Calculated properties

WAl5 (C2/c), Mo substituting for W, 1 in 6
functional: HSE06
mean density of states in a window of roughly ±0.4 eV centred on E_F: 0.221 states/eV per atom

CaNb3O6 (#71), Se on the O site (site 3 of 3), 1 of 24 replaced
functional: mBEEF
mean density of states in a window of roughly ±0.4 eV centred on E_F: 0.270 states/eV per atom

Mg4YAu5 (#123), Ga on the Au site (site 1 of 3), 1 of 20 replaced
functional: r2SCAN+rVV10
mean density of states in a window of roughly ±0.4 eV centred on E_F: 0.341 states/eV per atom

Y4IrSi7 (#63), two solute atoms far from each other
functional: r2SCAN
remark: doubtful
mean density of states in a window of roughly ±0.4 eV centred on E_F: 0.324 states/eV per atom